[PET-OMAD-S (machine-learned potential)] orthorhombic Sr₂Mg₄BiSb₃ in Amm2, no. 38 (remark: doubtful: the cell and its end members may not have kept one structure): enthalpy of mixing ΔH_mix from the I4/mmm end members SrMg₂Bi₂ and SrMg₂Sb₂ = 1.530 meV per atom